Calculations on a freestanding 1.21 nm thick membrane with (110) surface orientation, made of cubic AlNi (space group Pm-3m, No. 221) (slab of 6 atomic layers, ordered F adlayer (8.6 atoms/nm²) on the top surface, 300 K, transport along [001]) with RPBE on rescaled r2SCAN geometries (remark: not checked against measurements) yield a ballistic conductance normalised to width of 13.8 G₀/nm, a ballistic conductance per unit cross-sectional area of 0.867 ×10¹⁵ S/m², a ballistic conductance per area normalized to the bulk value of 0.898, a fraction of bulk conductivity at the same constant scattering time of 0.586 and a fraction of the adsorbate-free film's ballistic conductance along the same lattice direction of 0.891.